Task: estimate the r2SCAN with HSE06 band edges result for a tungsten-on-antimony substitution in Ba4NaSb3O12 (space group Im-3m) (at the allowed chemical potentials that minimize its formation energy) (remark: further charges may be stable).
Answer: defect formation energy E^f for a mid-gap Fermi level -0.75 eV

Task: estimate the r2SCAN with HSE06 band edges result for a fluorine-on-oxygen substitution in MoNb2O8 (space group P1) (1a position (1.0, 0.55, 0.0), optimal growth conditions for forming this defect) (remark: further charges may be stable).
Answer: defect formation energy E^f for a mid-gap Fermi level -0.93 eV

Q: What does r2SCAN with HSE06 band edges give for interstitial silicon in orthorhombic Ba2SiO4 (at the allowed chemical potentials that minimize its formation energy)?
A: The defect formation energy E^f for a mid-gap Fermi level is 3.46 eV.

Task: estimate the r2SCAN with HSE06 band edges result for the nitrogen vacancy in Hf2N2S (space group P-3m1) (at the allowed chemical potentials that minimize its formation energy) (remark: further charges may be stable).
Answer: defect formation energy E^f for a mid-gap Fermi level 0.08 eV

Task: estimate the r2SCAN with HSE06 band edges result for Ti on Nb's site in CuNbO3 (space group C2/m) (site 4h at 0 0.2 0.5, in the growth that favours it most) (remark: further charges may be stable).
Answer: defect formation energy E^f for a mid-gap Fermi level 0.00 eV

Q: What does r2SCAN with HSE06 band edges give for a chlorine-on-oxygen substitution in Ruddlesden–Popper Sn2Ba3O7 (Wyck. 4e, frac. coords 0 0 0.31, defect's lowest-energy growth limit) (remark: further charges may be stable)?
A: The defect formation energy E^f for a mid-gap Fermi level is 0.51 eV.

Task: estimate the r2SCAN with HSE06 band edges result for interstitial zinc in tetragonal TiZn2O4 (at the allowed chemical potentials that minimize its formation energy) (remark: further charges may be stable).
Answer: defect formation energy E^f for a mid-gap Fermi level 0.43 eV

Q: What does r2SCAN with HSE06 band edges give for a titanium-on-niobium substitution in NbCsB2O6 (space group Pmn21) (at the allowed chemical potentials that minimize its formation energy)?
A: The defect formation energy E^f for a mid-gap Fermi level is 0.84 eV.

Q: What does r2SCAN with HSE06 band edges give for interstitial aluminum in Al2GaAs3 (space group Cc) (at the allowed chemical potentials that minimize its formation energy) (remark: further charges may be stable)?
A: The defect formation energy E^f for a mid-gap Fermi level is 2.59 eV.

Task: estimate the r2SCAN with HSE06 band edges result for a scandium-on-magnesium substitution in MgNH (space group P6/m) (6j site at (0.07, 0.43, 0), in equilibrium with the host's decomposition products) (remark: further charges may be stable).
Answer: defect formation energy E^f for a mid-gap Fermi level 0.37 eV

Task: estimate the r2SCAN with HSE06 band edges result for interstitial V in zircon-type ScVO4 (space group I41/amd) (in the growth that favours it most) (remark: further charges may be stable).
Answer: defect formation energy E^f for a mid-gap Fermi level -0.08 eV

Task: estimate the r2SCAN with HSE06 band edges result for interstitial selenium in Zn3Se2S (space group Cc) (at the allowed chemical potentials that minimize its formation energy).
Answer: defect formation energy E^f for a mid-gap Fermi level 2.54 eV

Task: estimate the r2SCAN with HSE06 band edges result for a magnesium-on-indium substitution in InN3O9 (space group Cc) (reservoirs: phases into which the host would decompose) (remark: further charges may be stable).
Answer: defect formation energy E^f for a mid-gap Fermi level 0.49 eV

Task: estimate the r2SCAN with HSE06 band edges result for a promethium-on-barium substitution in WBaO4-II (Wyck. 4e, frac. coords 0.5 0.56 0.85, defect's lowest-energy growth limit) (remark: further charges may be stable).
Answer: defect formation energy E^f for a mid-gap Fermi level -0.61 eV

Q: What does r2SCAN with HSE06 band edges give for a chlorine-on-oxygen substitution in Cd2SO6H2 (space group C2/c) (Wyckoff site 8f, x = 0.18, y = 0.13, z = 0.8, optimal growth conditions for forming this defect)?
A: The defect formation energy E^f for a mid-gap Fermi level is 0.85 eV.

Q: What does r2SCAN with HSE06 band edges give for Nb on Ti's site in In2Ti2O7 (space group C2/m) (in the growth that favours it most) (remark: further charges may be stable)?
A: The defect formation energy E^f for a mid-gap Fermi level is -0.72 eV.

Q: What does r2SCAN with HSE06 band edges give for a scandium-on-hafnium substitution in HfCs2F6 (space group P-3m1) (at the allowed chemical potentials that minimize its formation energy) (remark: further charges may be stable)?
A: The defect formation energy E^f for a mid-gap Fermi level is -0.97 eV.

Task: estimate the r2SCAN with HSE06 band edges result for a titanium antisite on the strontium site in Ruddlesden–Popper Ti2Sr3O7 (space group I4/mmm) (Wyck. 4e, frac. coords 0 0 0.18, defect's lowest-energy growth limit) (remark: further charges may be stable).
Answer: defect formation energy E^f for a mid-gap Fermi level -1.96 eV

Task: estimate the r2SCAN with HSE06 band edges result for a lanthanum-on-barium substitution in β-TiBa2O4 (Wyck. 4e, frac. coords 0.03 -0.0 0.3, defect's lowest-energy growth limit).
Answer: defect formation energy E^f for a mid-gap Fermi level -1.08 eV

Q: What does r2SCAN with HSE06 band edges give for Mn on Zn's site in Cd3ZnO4 (space group Pmn21) (in the growth that favours it most) (remark: further charges may be stable)?
A: The defect formation energy E^f for a mid-gap Fermi level is -1.11 eV.

Q: What does r2SCAN with HSE06 band edges give for a magnesium antisite on the tantalum site in trirutile-type Ta2MgO6 (at the allowed chemical potentials that minimize its formation energy) (remark: further charges may be stable)?
A: The defect formation energy E^f for a mid-gap Fermi level is 0.75 eV.

Task: estimate the r2SCAN+rVV10 with HSE06 band edges result for a chromium-on-antimony substitution in stibnite Sb2S3 (space group Pnma) (4c site (0.35, 0.25, 0.97), most favorable growth conditions for this defect).
Answer: defect formation energy E^f for a mid-gap Fermi level 0.86 eV

Q: What does r2SCAN with HSE06 band edges give for an aluminum-on-titanium substitution in TiSr6O8 (space group Fm-3m) (at the allowed chemical potentials that minimize its formation energy) (remark: further charges may be stable)?
A: The defect formation energy E^f for a mid-gap Fermi level is 0.72 eV.

Task: estimate the r2SCAN with HSE06 band edges result for a niobium-on-molybdenum substitution in Na2LuMoO8P (space group Ibca) (at the allowed chemical potentials that minimize its formation energy).
Answer: defect formation energy E^f for a mid-gap Fermi level 1.24 eV

Task: estimate the r2SCAN with HSE06 band edges result for a phosphorus-on-sulfur substitution in Y3ONS2 (space group C2/m) (4i, frac. coords. 0.36 0 0.53, growth conditions minimizing the defect's E_form).
Answer: defect formation energy E^f for a mid-gap Fermi level 1.42 eV

Q: What does r2SCAN with HSE06 band edges give for a germanium antisite on the magnesium site in MgSr2Ge2O7 melilite (at the allowed chemical potentials that minimize its formation energy) (remark: further charges may be stable)?
A: The defect formation energy E^f for a mid-gap Fermi level is -1.00 eV.

Task: estimate the r2SCAN with HSE06 band edges result for a titanium-on-lanthanum substitution in hexagonal La2O3 (at the allowed chemical potentials that minimize its formation energy).
Answer: defect formation energy E^f for a mid-gap Fermi level -0.03 eV

Q: What does r2SCAN with HSE06 band edges give for an aluminum-on-germanium substitution in PtCdGeO5 (space group C2/c) (reservoirs: phases into which the host would decompose)?
A: The defect formation energy E^f for a mid-gap Fermi level is 0.21 eV.

Q: What does r2SCAN+rVV10 with HSE06 band edges give for a fluorine-on-oxygen substitution in V2O5 (space group Cmcm) (Wyckoff position 8f (0, 0.04, 0.12), chemical potentials set by the host's decomposition products)?
A: The defect formation energy E^f for a mid-gap Fermi level is 0.26 eV.

Q: What does r2SCAN with HSE06 band edges give for Zn on Mg's site in MgF2 (space group Pbcn) (in the growth that favours it most) (remark: further charges may be stable)?
A: The defect formation energy E^f for a mid-gap Fermi level is 0.03 eV.

Task: estimate the r2SCAN with HSE06 band edges result for interstitial oxygen in Sc4Ba3O9 (space group R-3m) (at the allowed chemical potentials that minimize its formation energy) (remark: further charges may be stable).
Answer: defect formation energy E^f for a mid-gap Fermi level 0.52 eV

Task: estimate the r2SCAN with HSE06 band edges result for an iron-on-hafnium substitution in Bi6HfO16P2 (space group C2) (at the allowed chemical potentials that minimize its formation energy) (remark: further charges may be stable).
Answer: defect formation energy E^f for a mid-gap Fermi level -0.21 eV